Cs₂Tl₃Mg₂F₉ (space group #139) was studied in r²SCAN+rVV10, where its volume equals 17.6 Å3/atom.
LiNb₃Te₆ (space group #164) was studied in r²SCAN+D4, where its E_form equals -0.64 eV per atom.
GdNb₂BeB₅ (space group #194) was studied in DFT (r2SCAN), where its compression modulus equals 224 GPa.
Within hybrid DFT (HSE06), CoSbAs (space group #14) is found to have a computed E_g of 0.10 eV.
Tl₃CrCl₅ (space group #63) was studied in r²SCAN+U+rVV10, where its computed E_g equals 1.38 eV.
K₂MnIO₆ (space group #139) was studied in DFT (r2SCAN), where its highest magnetic moment on any atom equals 3.23 μB, its net magnetization equals 0.38 T and its energy gain of the FM state over the most stable alternative spin configuration equals 8 meV per magnetic atom.
Within HSE06, on r²SCAN's cells, Cs₂NaTlF₆ (space group #225) is found to have a pressure derivative of the HSE06 energy gap of 58.8 meV per GPa.
CsRb₂Na₃P₂ (space group #156) (gap: HSE06, wavelength: 589, thickness: 500) was studied in DFT (r2SCAN), where its computed Kane energy parameter of the lowest vertical band-to-band transition equals 0.56 eV.
ZnMn₂F₆ (space group #136) was studied in DFT (r2SCAN), where its volume equals 12.5 Å3/atom.
Ca₃NiCrO₆ (space group #167) was studied in DFT (r2SCAN), where its E_form equals -2.58 eV per atom.
Within DFT (r2SCAN), MnSc2VO6 (space group R3) is found to have an E_form of -3.09 eV per atom.
Within hybrid DFT (HSE06), Li₆LaSb₃ (space group #166) is found to have a computed E_g of 0.54 eV.
TiNbSn (space group P63/mmc) was studied in DFT (r2SCAN), where its shear modulus μ equals 37.5 GPa and its Young's modulus E equals 103 GPa.
K₂PdTe₂ (space group #71) was studied in DFT-PBE, where its mass per unit volume equals 4.33 g/cm^3, its energy above the convex hull of competing phases equals -21 meV atom⁻¹ and its cohesive energy (E_coh) equals 2.87 eV per atom.
GeNb₃S₆ (space group #193) was studied in DFT-PBE, where its mass per unit volume equals 4.50 g/cm^3, its energy above the convex hull of competing phases equals -46 meV atom⁻¹, its cohesive energy (E_coh) equals 5.33 eV per atom and its N(E_F) equals 0.31 per eV per atom. Experimentally, GeNb3S6 (2H-NbS2 superstructure, hexagonal) has a density of 4.64 g/cm³ (calculated from lattice parameters, X-ray).
Within DFT (r2SCAN), Hf2Os2Ir4B (space group Imm2) is found to have a volume of 14.5 Å3/atom.